First-principles data

When an O atom (bonded to 1 In and 3 Zn; 3.06 Å from the defect) at interstitial H (charge -1; as H on metal; nearest metals In at 1.9 Å, In at 1.9 Å, Zn at 2.9 Å, Ga at 3.1 Å and Zn at 3.7 Å) in melt-quenched amorphous InGaZnO<sub>4</sub> (quench rate 270 K/ps) is calculated with HSE06 on r2SCAN geometries (remark: such values missed their lab check; a learned potential made the glass; usually not the lowest form at this charge; the sign means little, as η is near 1), the quadrupole coupling C_Q of ¹⁷O is -3.45 MHz.